First-principles data

Calculations on KNaSb₂O₆ (R3) with PBE (remark: doubtful: it includes the strain energy of another functional's geometry) yield a ΔE_mix vs. R3̄ NaSbO₃ and R3̄ KSbO₃ of 13.94 meV atom⁻¹.